According to RPBE ΔSCF on r2SCAN+rVV10 geometries, a surface W atom (bonded to 10 W, and to 2 C of the adsorbate; 0.1 Å above the adsorbate-free surface's top heavy atom) beside intact adsorbed 1,3-dimethylimidazol-2-ylidene on bare W(110) surface (surface coverage 0.88 nm⁻²) (remark: its lab check passed, but had no case like this) has a core-level W 4f7/2 binding energy (from the Fermi level, calibrated to one measured line) of 31.28 eV and a core-level W 4f7/2 binding-energy shift (relative to the substrate's own line) of -0.11 eV.
At the LAK on r2SCAN geometries level, an H atom (neighbours In at 1.82 Å (which has 3 O), In at 1.99 Å (4 O); nearest O at 2.60 and 2.64 Å) at an O vacancy holding one H (charge +1; as H on metal; the missing O was bonded to 2 In, 1 Ga and 1 Zn; nearest metals In at 2.1 Å, In at 2.2 Å, Ga at 2.2 Å, Zn at 2.6 Å and Zn at 3.6 Å) in amorphous phase of In-Ga-Zn-O with 1:3:2 cation stoichiometry (remark: such values missed their lab check, which had only other elements; a learned potential made the glass) shows a quadrupole coupling C_Q of ²H of 0.060 MHz and a field-gradient asymmetry η of 0.32.
According to PBEsol on r2SCAN geometries, shear displacement of 1/3[-12-10] across the (10-10) slip plane in GaN [P6_3mc] (interlayer distance across the slip plane: 1.84 Å) (remark: not checked against measurements) has a unstable stacking fault energy (relaxed only along the normal) of 2369 mJ/m².
According to LAK on r2SCAN geometries, the P42/mnm phase of SnO2 in which hydrogen substitutes for 1.56% of the oxygen atoms (8.6×10²⁰ dopants per cm³) (regularly spaced neutral dopants, constrained to the pristine r2SCAN cell, no SO coupling) (remark: not checked against measurements) has a dopant scattering potential for electrons (rms matrix element times cell volume, between states 0.66 Å⁻¹ apart and 1.28 eV from the band edge) of 190 eV Å³.
According to scalar-relativistic r2SCAN, an isolated pair of neutral F and Se atoms (lowest electronic state found) has a highest occupied orbital energy (1 Å apart) of -3.86 eV, a highest occupied orbital energy (1.1 Å apart) of -4.08 eV, a highest occupied orbital energy (1.2 Å apart) of -4.35 eV, a highest occupied orbital energy (1.3 Å apart) of -4.67 eV, a highest occupied orbital energy (1.4 Å apart) of -4.99 eV and a highest occupied orbital energy (1.5 Å apart) of -5.31 eV.
According to PBEsol + Kubo-Greenwood, randomly placed Si vacancies in Hf2Si [I4/mcm] (6.2 per 100 lattice sites, or 19% of the Si sites, atoms at rest, averaged over directions) (remark: not checked against measurements) has a residual resistivity of 101 μΩ cm and a residual resistivity per defect concentration of 16 μΩ cm per % of sites.
At the ωB97M-V//ωB97X-D3(BJ) level, the gas-phase ion-pair formation e⁻ + SiMe2Ph → SiMe2⁺ + Ph⁻ + e⁻ (remark: not checked against measurements) shows a thermochemical threshold energy at 0 K of 9.70 eV.
At the r2SCAN level, Al on Si's site next to Mg on Si's site in α-quartz SiO2 [P3221] (charge -1, atom: Mg with 4 O at 1.80 to 2.02 Å, part of the defect) shows a Bader charge of Mg (ground state) of 1.67 e.